| formula | case | theory | remark | H projectile depth at deepest penetration (from the topmost host atom, positive downward) [angstrom] | distance of closest approach between the projectile and any C atom [angstrom] | distance of closest approach between the projectile and any H atom [angstrom] | distance of closest approach between the projectile and any O atom [angstrom] | distance of closest approach between the projectile and any Si atom [angstrom] | largest recoil energy imparted to any one oxygen atom of the target [eV] |
|---|---|---|---|---|---|---|---|---|---|
| a-SiO2 with an areal Si-CH3 density of 4.1 per nm² | one impact of a neutral 25 eV H atom, along the surface normal, aiming point 0.1 Å from the uppermost Si atom, trajectory missing H 1.7 Å above the top by 1.28 Å and C 0.8 Å above the top by 1.40 Å, 0 K slab | r2SCAN molecular dynamics | the pseudopotentials make the closest collision's repulsion too low; one trajectory, not a mean; a learned potential made the glass | -0.25 | 1.45 | 1.29 | 1.36 | 0.71 | 1.08 |